Simulation summary

formula; case; theory; remark; average length of the stretching bonds [Å]
hydroxylated α-cristobalite SiO2(101) (single silanols, 4.9 OH/nm²); band of the symmetric Ga-C stretch of CH3 bonded to Ga (one mode per cell) at the reacting site after the step Hf-O-H* + GaMe3 → Hf-O-GaMe2* + CH4 (earlier: HfCl4 binds at O-H and loses Cl as HCl, then H2O replaces the grafted group's Cl with OH, releasing HCl (three times)), 1.6 nm² per periodic cell; PBEsol; the product may have lower forms; 1.945